DFT results

We ran r2SCAN+rVV10 on C54-type TiSi2(001), clean and reconstructed, after S adsorption at 15.3 nm⁻² (1.57 nm² cell) (remark: a rebuilt layer, which a real surface needn't reach; from a provisional projection) and found that its mean ICOHP of the intact back bonds to Si before the modification (surface Ti bonded to 1 S of the added atoms) is -1.53 eV and its mean ICOHP of the intact back bonds to Si after the modification (surface Ti bonded to 1 S of the added atoms) is -1.50 eV.